First-principles data

At the HISS level, Ba3Y in P-6m2 shows a density of states within about 0.2 eV of the Fermi level of 1.564 states/eV per atom.

According to MS0, PdSiF6 in R-3m (remark: doubtful: it relaxed to a cell whose proportions differ from the given one's by over 8%) has a formation energy of -2.08 eV per atom.

At the r2SCAN meta-GGA level, cubic perovskite BaNbO3 in Pm-3m shows a density of states within about 0.4 eV of the Fermi level of 0.255 states/eV per atom.

According to DFT-LDA, In4AsSb3 in P3m1 has a density of states within about 0.2 eV of the Fermi level of 0.042 states/eV per atom.

At the optB86b-vdW level, PdTiP in P6̄2m (remark: doubtful: it includes the strain energy of another functional's geometry) shows a formation energy of -0.93 eV per atom.

At the r2SCAN meta-GGA level, ZrHf₃C in Pm3̄m shows a shear modulus (Hill average) of 60.01 GPa, a Young's modulus (Hill average) of 158.0 GPa, an elastic constant C11 of 215.8 GPa, an elastic constant C12 of 107.2 GPa, an elastic constant C44 of 64.17 GPa and a Poisson's ratio (Hill average) of 0.316.

According to optPBE-vdW, PtNO₂F₆ in Cmmm (at p = 3 GPa) has a volume of 12.1 Å³ per atom.

At the r2SCAN meta-GGA level, Ru3Pd3Ge2Si in P-6 shows a theoretical band gap of 0.00 eV.